Simulation summary

| Formula | Space group | System | Functional | Mean outward shift of the defect site's first shell of neighbours [Å] | Largest shift of a host atom [Å] |
|---|---|---|---|---|---|
| TiNbZn4 | #216 | neutral V_Nb defect, simulation box of 24 atoms | r2SCAN | 0.015 | 0.028 |
| HfNi7As2 | #139 | neutral V_Hf defect, simulation box of 50 atoms | r2SCAN | -0.106 | 0.118 |
| LaFeCoB2 | I-4m2 | neutral La-on-Fe antisite, 25-atom cell | r2SCAN | 0.464 | 0.482 |
| La2Ag3CuAl4 | #115 | neutral La_Al defect (site 1 of 3), simulation box of 40 atoms | r2SCAN | 0.288 | 0.300 |
| TiNbCSn | P-6m2 | neutral C vacancy, 32-atom cell | r2SCAN | -0.004 | 0.063 |
| Mg3Sc4Rh | #123 | neutral V_Sc defect (12-fold site), simulation box of 32 atoms | r2SCAN | -0.071 | 0.123 |
| tetraberyllium boride (Be4B) | #129 | neutral V_Be defect (11-fold site), simulation box of 40 atoms | r2SCAN | -0.040 | 0.191 |
| ordered CdSe0.5Te0.5 | #6 | neutral V_Te defect (site 1 of 3), simulation box of 24 atoms | r2SCAN | -0.314 | 0.841 |
| CuPbAsS3 | Pmn21 | neutral As-on-S antisite (site 4 of 4), 24-atom cell | r2SCAN | 0.090 | 0.145 |
| YNi4As2 | #136 | neutral V_Y defect, simulation box of 28 atoms | r2SCAN | -0.034 | 0.193 |
| YHfCo4 | F-43m | neutral Hf-on-Y antisite, 24-atom cell | r2SCAN | -0.041 | 0.043 |
| In6Ga2As5Sb3 | Cm | neutral Sb vacancy (site 1 of 3), 32-atom cell | r2SCAN | -0.240 | 0.826 |